Calculated properties

When breakdown of SiBr₃CH₃ already adsorbed on molybdenum (110) into SiBr₃* and CH₃* is calculated with optB88-vdW//rev-vdW-DF2 (remark: not checked against measurements), the reaction energy relative to isolated adsorbed species, without coadsorbate interactions is -0.85 eV. When the band of the antisymmetric deformation of CH3 bonded to Ge (2 modes per cell) at the reacting site after the step SiH3CH3(g) → SiH3* + CH3* (at neighbouring atoms of two dimers in one row (bare Ge and bare Ge)) on Si(001)-(2×1) slab with the remaining surface sites passivated by hydrogen (2.4 nm² cell) is calculated with r²SCAN+rVV10 (remark: not checked against measurements; this method's intensities are noisy on Si and Ge, and weak ones by twofold or more; the product may have lower forms), the absolute IR intensity A per cell (E-field perpendicular to the surface) is 2.0 km/mol. We ran PBEsol + transition-state theory with r²SCAN vibrations on a Cuᵢ center in AlCu₃ in No. 59 (with the a axis shorter than b) (remark: the same calculation in r2SCAN missed its lab check on diffusion in compounds; the barrier is too low for transition-state theory) and found that its log10 D_d ∥ b (defect diffusivity in cm²/s, T = 300 °C) is -2.3. We ran optB88-vdW//rev-vdW-DF2 on the reaction Ta(N(CH3)2)(NH3)* → Ta(N(CH3)2)* + NH3* on N-terminated ε-TaN(10-11) (remark: this method puts whole depositions too far uphill) and found that its reaction energy relative to isolated adsorbed species, without coadsorbate interactions is -0.31 eV. When an O atom (bonded to 3 In and 1 Zn; 3.03 Å from the defect) at interstitial H (charge -1; as a hydroxyl; nearest metals In at 2.3 Å, In at 2.7 Å, Zn at 2.8 Å, In at 2.8 Å and Zn at 3.0 Å) in amorphous indium zinc oxide with an atomic In:Zn ratio of 1:1 is calculated with HSE06 on r²SCAN geometries (remark: such values missed their lab check; a learned potential made the glass; it may ionize in a larger cell; metals trap two of the electrons, and in HSE06 such forms are almost never as stable as charge +1; includes a lasting rearrangement of the glass), the ¹⁷O quadrupole coupling C_Q (eQV_zz/h) is -2.05 MHz. When the reaction Si-O + H2 → Si-H + H-O of one molecule with one Si-O bond in HfSiO₄ with an amorphous structure (at one 1.6 Å bond picked for a low product, with the attacked Si bonded to 4 O, and the leaving O to 2 Si at an angle of 130° to the bond) is calculated with r²SCAN+rVV10 (remark: not checked against measurements; a learned potential made the glass; the search is unsure in glasses with a metal), the insertion energy of the intact molecule from the gas phase to a site beside the bond in the empty glass is -0.06 eV. We ran rev-vdW-DF2 on atomic Rh adsorbed on Rh(111) precovered with 9.9 AlF per nm² (1.01 nm² cell) (remark: this method missed its lab check on clean surfaces) and found that its formation energy relative to Rh(s) is -0.40 eV and its change in adsorption energy relative to the clean surface (positive = weaker binding) is -1.95 eV. When an In atom (bonded to 5 O; to 6 O without the defect; 3.95 Å from the defect) at interstitial H (charge -1; as H on metal; nearest metals Zn at 1.6 Å, Zn at 2.0 Å, Ga at 2.5 Å, In at 3.2 Å and In at 3.2 Å) in amorphous indium gallium zinc oxide with an atomic ratio of In:Ga:Zn = 4:2:3 is calculated with HSE06 on r²SCAN geometries (remark: such values missed their lab check, which had only other elements; a learned potential made the glass; usually not the lowest form at this charge), the quadrupole coupling constant C_Q of ¹¹⁵In is -225 MHz. When the gas-phase SiH(CH₃)₃···AlCl₃ adduct formed prior to ligand exchange to SiHCl(CH₃)₂ and Al(CH₃)Cl₂ (singlet) is calculated with ωB97X-D3(BJ), the ΔS with respect to the free reactants at 298 K and 1 bar is -140.8 J/(mol K), the Si–Al distance for the extra bond between the two reactants is 3.08 Å, the Si-Al Mayer bond order (extra bond between the reactants) is 0.16, the H–Al distance for the extra bond between the two reactants is 1.77 Å, the H-Al Mayer bond order (extra bond between the reactants) is 0.31 and the overall charge on the first reactant's atoms by Hirshfeld (stockholder) partitioning is 0.23 e. We ran DD-PBE0 on HSE06 geometries on a vacancy of Zr in HfZrO4 in Pc (polar orthorhombic phase, Hf and Zr in alternate (001) planes, charge -1, spin 1/2, about C1 symmetry, nucleus: O with 1 O at 1.32 Å and 1 Hf at 2.39 Å, part of the defect and with the most spin) (remark: the state is in doubt) and found that its a_iso(¹⁷O) is -48.1 MHz, its ¹⁷O axial hyperfine parameter b with A∥ = a + 2b is -102 MHz, its oxygen-17 quadrupole coupling constant (QCC) is 16.6 MHz and its integrated spin magnetization in the atom's Voronoi volume is 0.597 electrons. We ran B2GP-PLYP-D3(BJ)//ωB97X-D3(BJ) on ion-pair production in the gas phase (e + RhH(PF₃)₄ → Rh(PF₃)₄⁺ + H⁻ + e) (remark: not checked against measurements) and found that its E_th (thermochemical, 0 K) is 9.65 eV. When the reaction OH* + MeSO3H → O3SMe* + H2O (MeSO3H = methanesulfonic acid) on a-HfO₂ (6.7 OH/nm²) (1.19 nm² cell) is calculated with rev-vdW-DF2//r²SCAN+rVV10 (remark: not checked against measurements; one patch of a glass that a learned potential made; other bonds change too), the reaction energy from the separated reactants to the separated products is 0.00 eV and the product desorption energy is 1.83 eV. We ran DD-PBE0 on HSE06 geometries on a F_O center in rutile (titanium dioxide) (charge 0, spin 1/2, about Cs symmetry, nucleus: O with 3 Ti at 1.90 to 2.04 Å, 2.04 Å from the atom with the most spin) (remark: the sign means little, as η is near 1) and found that its oxygen-17 quadrupole coupling constant (QCC) is 1.33 MHz. When In in I4/mmm is calculated with r²SCAN + Boltzmann transport with electron-phonon scattering (remark: this method missed its lab check on Hall coefficients for a constant mean free path; the functionals disagree on the Hall coefficient's sign), the weak-field ordinary Hall coefficient at 295 K with the magnetic field along the a axis is 0.102 ×10⁻¹⁰ m³/C, the low-field ordinary R_H (295 K, H ∥ c) is 0.410 ×10⁻¹⁰ m³/C, the direction-averaged initial slope dρ_H/dB of the ordinary Hall resistivity at 295 K (negative if electron-like) is 0.204 ×10⁻¹⁰ m³/C and the phonon-limited Hall mobility at 295 K from direction-averaged transport coefficients is 2.0 cm²/(V s). We ran ωB97X-D3(BJ) on gaseous AlMe3(py)⁺ (doublet, cation of: trimethyl(pyridine)aluminium) and found that its distance from the Al centre to the nearest ligand C atom is 1.937 Å, its longest Al–C distance from the central atom to a ligand is 2.366 Å, its Al–N separation is 1.963 Å, its smallest angle subtended at aluminum by two bonded carbon atoms is 99 degrees, its maximum C–Al–C valence angle is 133 degrees and its smallest C–Al–N bond angle is 97 degrees. When Si2H6 adsorbed on Si-terminated tetragonal WSi2(112) is calculated with rev-vdW-DF2, the length of the Si–H bond in the adsorbed state is 1.50 Å and the d(Si–Si) in the adsorbate is 2.35 Å.